At the harmonic transition-state theory on r²SCAN+rVV10//rev-vdW-DF2 level, the reaction SiH2SiH2* → 2 SiH2* on Ni-terminated δ-Ni2Si(100) (axes b < a < c) precovered with 2.9 PF3 per nm² (1.05 nm² cell) (remark: the same calculation in rev-vdW-DF2 missed its lab check on clean surfaces' barriers; the layer rearranges into a higher form than its reference, and a lower one may exist; an earlier saddle may be higher) shows a log10 k_fwd (s⁻¹) at 200 °C of 2.6, a log10 k_fwd (s⁻¹) at 300 °C of 4.5, a log10 k_fwd (s⁻¹) at 400 °C of 5.8 and a log10 of the reverse rate constant in s⁻¹ at 300 °C, per site at unit coverages of 4.9.